Computed values

Within HSE06 on r²SCAN geometries, an O atom (bonded to 1 In and 3 Zn; 3.32 Å from the defect) at interstitial H (charge -1; as H on metal; nearest metals Zn at 1.8 Å, In at 1.9 Å, In at 2.8 Å, Ga at 2.8 Å and In at 3.1 Å) in low-density a-InGaZnO4 (ρ = 5.24 g/cm³) (remark: such values missed their lab check; a learned potential made the glass; usually not the lowest form at this charge) is found to have a ¹⁷O quadrupolar coupling constant C_Q of 2.61 MHz.